Calculated properties

| crystal | space group | system | functional | remark | ¹⁷O isotropic hyperfine coupling constant [MHz] | ¹⁷O anisotropic HFCC A_aniso (A∥ = A_iso + 2A_aniso) [MHz] | ¹⁷O nuclear quadrupole coupling e²Qq/h [MHz] | atomic spin population (Voronoi partitioning) [electrons] |
|---|---|---|---|---|---|---|---|---|
| monoclinic zirconium(IV) oxide | No. 14 | nearest-neighbor Ti_Zr–Y_Zr pair, charge 0, spin 1/2, about C1 symmetry, nucleus: O with 1 Ti at 1.86 Å, 1 Zr at 2.14 Å and 1 Y at 2.47 Å, 2.33 Å from the atom with the most spin | PBEsol on HSE06 geometries | a lower, rearranged state exists | -19.3 | -34.2 | -3.32 | 0.226 |